Calculations on the ligand transfer F* + TiCl4 → Cl* + TiFCl3, which hands Cl to a top Hf atom (originally bonded to 5 F and 3 O) on fluorinated m-HfO2(-111), F areal density 18.3 × 10¹⁴ cm⁻² (1.31 nm² surface cell) with HSE06-D3(BJ)//r²SCAN+rVV10 (remark: not checked against measurements; the ligand ends on another atom; the starting site has a lower form; the surface is metastable, as it has a lower form) yield a reaction energy from the deepest bound state found to the separated products of 1.37 eV.

With RPBE//rev-vdW-DF2, we obtain for the transfer of one nitrogen atom from N2O* to the surface, leaving NO*, on Rh(111) initially covered with 1.9 Cp rings/nm² (surface cell area 1.57 nm²) (remark: not checked against measurements) an energy of reaction with all species adsorbed separately of -1.62 eV.

With HSE06-D3(BJ)//r²SCAN+rVV10, we obtain for the reaction GeH4(g) → GeH3* + H* (dissociative adsorption) at the two atoms of one dimer (bare As and bare As) on bare GaAs (001) slab with a c(4×4)β surface reconstruction (mid-block dimer, 1.28 nm² periodic cell) (remark: not checked against measurements; other bonds change too) a ΔE_rxn from the separated reactants to the product of 0.38 eV.

With rev-vdW-DF2, we obtain for AlH(CH3)2I* → AlH(CH3)I* + CH3* on the Al/Cu-terminated η2-CuAl(001) surface, indexed with b < c < a (remark: this method puts whole depositions too far uphill) an energy of reaction with all species adsorbed separately of -0.46 eV.

With optB88-vdW//rev-vdW-DF2, we obtain for the reaction Ru(dmbd)* → Ru(CH3C(CH)C(CH2)CH3)* + H* on Ru/Si-terminated CsCl-type RuSi(110) precovered with 14.4 Si per nm² (0.97 nm² cell, dmbd: 2,3-dimethylbutadiene) (remark: this method puts whole depositions too far uphill; the surface itself rearranges; an adsorbed state may be short-lived) an energy of reaction with all species adsorbed separately of 0.47 eV.

Calculations on the reaction InCH3(g) + H* → InH(CH3)* (insertion in a surface bond) at a surface Al atom on AlN(0001) surface with hydrogen adatoms (H coverage of 3/4 monolayer, surface supercell of 1.00 nm²) with rev-vdW-DF2//r²SCAN+rVV10 (remark: not checked against measurements; other bonds change too) yield a ΔE_rxn from the separated reactants to the product of -2.31 eV.

Calculations on the reaction Si2H6* → 2 SiH3* on Si-terminated IrSi(011) (axes b < a < c) precovered with 8.9 Cl per nm² (1.57 nm² cell) with r²SCAN+rVV10//rev-vdW-DF2 (remark: not checked against measurements) yield an energy of reaction with all species adsorbed separately of -2.74 eV.

Calculations on the reaction HfHCpCl2* → HfHCl2* + (Cp)* on Hf/N-terminated HfN(100) with RPBE//rev-vdW-DF2 (remark: this method puts whole depositions too far uphill) yield an energy of reaction with all species adsorbed separately of 0.86 eV.

With rev-vdW-DF2, we obtain for the reaction Ru(EtCp)(dmpd)* + H* → Ru(dmpd)* + EtCpH* on Ru(10-11) (EtCpH: 1-ethylcyclopentadiene, dmpd: 2,4-dimethylpentadienyl) (remark: this method puts whole depositions too far uphill) an energy of reaction with all species adsorbed separately of -2.81 eV.

Calculations on the reaction H2* → 2 H* on Si-terminated tetragonal WSi2(112) precovered with 9.6 N per nm² (1.24 nm² cell) with optB88-vdW//rev-vdW-DF2 (remark: not checked against measurements; the surface itself rearranges; the layer rearranges into a lower form than its reference; the layer has a lower arrangement that the search missed; may include a further rebuilding of the surface) yield an energy of reaction with all species adsorbed separately of -2.98 eV.

Calculations on loss of one H atom from adsorbed CH3CH2CH2 to the surface, forming CH3CH2CH* and H*, on Al-terminated Ni2Al3(10-11) with optB88-vdW//rev-vdW-DF2 (remark: not checked against measurements) yield an energy of reaction with all species adsorbed separately of -0.06 eV.

Calculations on the reaction Hf(CH3O)(MeCp)(CH3)* → Hf(CH3O)(MeCp)* + CH3* on Si-terminated HfSi(210) (axes b < c < a) with rev-vdW-DF2 (remark: this method puts whole depositions too far uphill) yield an energy of reaction with all species adsorbed separately of 0.54 eV.